Task: estimate the r2SCAN with spin-orbit coupling result for AgFr2AsBr6 (P4mm, #99).
Answer: Rashba coupling strength αR at the bottom of the conduction band in r2SCAN 0.04 eV Å and valley splitting Δv of the valence band edge at the r²SCAN level 0.000 meV

Q: What does PBE give for MgKAs (P4/nmm, #129)?
A: The total magnetic moment per atom is 0.00 Bohr magnetons per atom.

Task: estimate the r2SCAN+U result for MnK2Cl5 (Pnma, #62).
Answer: E_form -1.77 eV per atom

Task: estimate the r2SCAN result for Cd3Sr (P63/mmc, #194).
Answer: total magnetic moment per atom 0.00 Bohr magnetons per atom

Q: What does r2SCAN+U give for double perovskite Ti2MnCaO6 (P42mc, #105)?
A: The crystal density is 4.41 g/cc and the decomposition energy ΔEd (compound minus competing phases) is 14 meV/atom.

Q: What does r2SCAN, harmonic give for TlLuC2O6 (C2/c, #15)?
A: The lowest zone-centre optical mode frequency calculated with r2SCAN (negative if imaginary) is 33 1/cm, the maximum Γ-point phonon frequency ω_max (r²SCAN, no non-analytic term correction) is 1537 1/cm, the lowest phonon frequency at cell-doubling wave vectors from r2SCAN (negative values denote imaginary modes) is 25 1/cm, the frequency of the leading phonon instability in r²SCAN (negative, 0 if no mode is unstable) is 0 1/cm, the highest phonon frequency calculated with r2SCAN is 1641 1/cm and the centre of gravity of the r²SCAN vibrational density of states is 514 1/cm.

Task: estimate the PBE against the same mixture result for ThNa3Cl7 (P63mc, #186) (compare: mixture).
Answer: E(compound) − E(competing-phase mixture) in DFT-PBE 29 meV/atom

Task: estimate the r2SCAN+rVV10 result for Bi8Mn7Li2 (P-3m1, #164).
Answer: E_form -0.09 eV per atom

Q: What does r2SCAN+rVV10 give for NbTi6Na3O16 (P21/m, #11)?
A: The rigidity modulus is 22 GPa and the Young modulus is 59 GPa.

Q: What does the RPA on the volume (on PBEsol's orbitals) give for NaNbB2O6 (R-3, #148)?
A: The equilibrium volume V0 within the random phase approximation (RPA) is 10.90 Å^3/atom.

Q: What does r2SCAN+rVV10 give for Cu2La2O5 (C2/c, #15)?
A: The total magnetic moment per atom is 0.00 Bohr magnetons per atom.

Q: What does r2SCAN+U give for Fe3NiO5F (Pna21, #33)?
A: The largest atomic magnetic moment is 3.91 μB, the volume magnetization μ0M is 0.33 T and the energetic preference for ferromagnetism over the lowest-lying alternative ordering is -187 meV per magnetic atom.